Simulation summary

DFT-HSE06 predicts that BrCdCl$_{3}$Sn [Cmcm] has a calculated energy band gap of 3.25 eV.

DFT-r2SCAN gives Au$_{2}$Ba$_{6}$Rh [Pnnm] a calculated energy band gap of 0.00 eV.